Computed values

Compound; Symmetry; Theory; Remark; Result
MoRuP2; P63/mmc; r²SCAN; -; ρλ along the worst axis 29.0 ×10⁻¹⁶ Ω m²
AuSnGeAs; #160; r2SCAN+rVV10; -; "ħω_p 4.87 eV; vF,rms 8.14 ×10⁵ m/s; electrical resistivity times electron MFP 18.1 ×10⁻¹⁶ Ω m²; minimum plasma frequency 4.50 eV; largest intraband plasma frequency 5.05 eV; ρ0λ along the best axis 17.7 ×10⁻¹⁶ Ω m²"
NiPd7Cu4; #2; r²SCAN; -; V/N 14 Å³/atom
Cs2LiCeBr6 elpasolite; -; r2SCAN+U; -; "electron occupation of the 5p subshell per cesium atom 6.0; barycentre of the filled part of the Cs 5p band referenced to the valence band edge Ev -7.95 eV; electron occupation of the 5d subshell per cerium atom 1.7; electron occupation of the 4f subshell per cerium atom 1.2; barycentre of the filled part of the Ce 4f band referenced to the valence band edge Ev -0.17 eV; electron occupation of the 4p subshell per bromine atom 5.6"
Ba4Pt3Au; #25; r²SCAN; -; "bare Drude plasma energy 2.97 eV; lowest unscreened intraband plasma energy over electric-field directions 2.37 eV; lowest plasmon energy ħω_pl 8.48 eV; solar-weighted absorptance of an optically thick sample 58 %; visible light transmittance of a 10 nm film 31 %; spectral width of the indefinite-permittivity range 0.00 eV"
Sn2(SO4)F2·H2O; P21/c; r2SCAN+rVV10 shifted to the HSE06 gap; -; "n (λ = 589 nm, E at 43° to a) 1.84; refractive index nb at 589 nm 1.85; RI at 589 nm (42° from the c axis) 1.88"
La2PdPt3Si4; #115; r²SCAN; -; "ε2 at 0.5 eV excluding the intraband (Drude) term 56; ε2 at 0.75 eV excluding the intraband (Drude) term 43; ε2 at 1 eV excluding the intraband (Drude) term 34; ε2 at 1.25 eV excluding the intraband (Drude) term 21; ε2 at 1.5 eV excluding the intraband (Drude) term 15; ε2 at 2 eV excluding the intraband (Drude) term 11"
β-Ti2Se; -; r²SCAN; -; computed band-gap energy 0.0 eV
RbK2PuBr6; #14; r2SCAN+rVV10; -; "spacing between the uppermost valence band and the next one of like spin 0.00 eV; energy distance to the opposite-spin VBM 1.85 eV"
Nb5As4; #87; r²SCAN; metallic, and in good metals electrons carry most of the heat; "bulk-to-shear modulus ratio 1.74; longitudinal elastic wave velocity (vl) 5.25 km/s; sound velocity vT (shear mode) 3.00 km/s; average elastic wave velocity vm 3.33 km/s; Debye temperature 372 K; κL,min 0.88 W m⁻¹ K⁻¹"
germanium dioxide; #182; r²SCAN; -; minimum Ge–O interatomic distance 1.72 Å
HfWAl6; #123; r²SCAN; -; computed band-gap energy 0.0 eV
LaYGeS; #160; r2SCAN+rVV10; -; "ε2 at 0.5 eV excluding the intraband (Drude) term 19; ε2 at 0.75 eV excluding the intraband (Drude) term 16; ε2 at 1 eV excluding the intraband (Drude) term 15; ε2 at 1.25 eV excluding the intraband (Drude) term 13; ε2 at 1.5 eV excluding the intraband (Drude) term 12; ε2 at 2 eV excluding the intraband (Drude) term 8.7"
Ca2NiPtSn4; Amm2; r²SCAN; -; "ε2 at 0.5 eV excluding the intraband (Drude) term 38; ε2 at 0.75 eV excluding the intraband (Drude) term 29; ε2 at 1 eV excluding the intraband (Drude) term 20; ε2 at 1.25 eV excluding the intraband (Drude) term 19; ε2 at 1.5 eV excluding the intraband (Drude) term 18; ε2 at 2 eV excluding the intraband (Drude) term 19"
Hf2IrPt; Cmcm; r²SCAN; -; "minimum Hf–Ir interatomic distance 2.65 Å; minimum Hf–Pt interatomic distance 2.78 Å"
Sc3TiGa12; #123; r²SCAN; -; V/N 16 Å³/atom
C5H4LiNO3S; P-1; r2SCAN+rVV10; -; bulk modulus K 20 GPa
Cu4AuBi; #216; r²SCAN; -; "real part of the dielectric constant at a wavelength of 633 nm -11; imaginary part of the dielectric function at 633 nm 18"
CaNiIn; #62; r²SCAN; -; "electron occupation of the 3d subshell per nickel atom 9.0; nickel 3d band centre (filled states only, Fermi level at zero) -1.42 eV; electron occupation of the 5s subshell per indium atom 1.5; indium 5s band centre (filled states only, Fermi level at zero) -5.66 eV; electron occupation of the 5p subshell per indium atom 2.8; indium 5p band centre (filled states only, Fermi level at zero) -2.06 eV"
La3Si5; #63; r²SCAN; -; "ε2 at 0.5 eV excluding the intraband (Drude) term 67; ε2 at 0.75 eV excluding the intraband (Drude) term 38; ε2 at 1 eV excluding the intraband (Drude) term 28; ε2 at 1.25 eV excluding the intraband (Drude) term 24; ε2 at 1.5 eV excluding the intraband (Drude) term 20; ε2 at 2 eV excluding the intraband (Drude) term 15"
MnCo6In5; #65; r²SCAN; -; "manganese 3d density of states at the Fermi energy per eV per manganese atom 0.15; cobalt 3d density of states at the Fermi energy per eV per cobalt atom 0.65; indium 5s density of states at the Fermi energy per eV per indium atom 0.029; indium 5p density of states at the Fermi energy per eV per indium atom 0.22"
LaMgIrIn3; #51; r²SCAN; -; "minimum Mg–Ir interatomic distance 2.61 Å; minimum Ir–In interatomic distance 2.81 Å; minimum La–Ir interatomic distance 2.96 Å"
Mn2V3Te8; C2/m; HSE06; -; computed band-gap energy 0.0 eV
K2AcPuS4; #10; r2SCAN+rVV10; -; "computed minimum direct band gap 0.81 eV; computed fundamental gap including spin–orbit effects 0.59 eV"